Computed values

orthorhombic TaVO5 (space group Pmc21, No. 26) by PBEsol (remark: doubtful: it relaxed to a cell whose proportions differ from the given one's by over 8%) → m_e* 1.40 m_e
tetragonal Pb3ZrTi2O9 (space group P4mm, No. 99), -1% biaxial strain parallel to (001) by PBE → m_e* 0.81 m_e
tetragonal BaSnO2 (space group P4/nmm, No. 129) by LDA → m_e* 0.88 m_e
orthorhombic lead(II) zirconate (PbZrO3) (space group Amm2, No. 38) by PBE → m_e* 0.36 m_e